| compound | case | functional | remark | result |
|---|---|---|---|---|
| tetragonal (P42/nmc) ZrO2 with uncompensated vacancies on 3.12% of the O sites | stress-free, Zr32O62 cell | GGA-PBEsol | the same calculation in r2SCAN+rVV10 missed its lab check | mean static permittivity (at fixed strain) 51.6; lowest principal static permittivity (at fixed strain) 20.1; middle principal static permittivity (at fixed strain) 65.5; highest principal static permittivity (at fixed strain) 69.3 |
| charge-compensated Ba-doped tetragonal ZrO₂ (P42/nmc) with Ba on 3.12% of cation sites and vacancies on 1.56% of O sites | epitaxially strained to the (111) plane of the polar phase at +1% biaxial strain, in its own lowest-energy orientation, single Zr₃₁BaO₆₃ SQS | GGA-PBEsol | the same calculation in r2SCAN+rVV10 missed its lab check; the tetragonal cell is distorted, and is tetragonal only on average | mean static permittivity (at fixed strain) 34.9; static permittivity normal to the film (at fixed strain, with its fourfold axis at about 55° to the film's normal) 32.0; lowest principal static permittivity (at fixed strain) 24.6; middle principal static permittivity (at fixed strain) 35.7; highest principal static permittivity (at fixed strain) 44.2 |